DFT results

amorphous InGaZnO4 (a-InGaZnO4), O atom (bonded to 2 In and 2 Zn; 2.60 Å from the defect) at an O vacancy holding two H (charge +2; as one H on metal and a hydroxyl; the missing O was bonded to 1 In and 2 Ga; nearest metals Ga at 1.9 Å, Ga at 2.1 Å, In at 2.3 Å, Zn at 2.9 Å and Zn at 3.1 Å); DFT (r2SCAN) (remark: not checked against measurements; a learned potential made the glass; includes a lasting rearrangement of the glass; without the cell's charged background, about 0.2 eV higher per unit of positive charge; with the core hole its sign may differ); O 1s binding energy shift in the initial-state approximation, relative to the O mean in the pristine film 0.02 eV; initial-state chemical shift of the O 1s XPS binding energy from the same atom's defect-free value -0.06 eV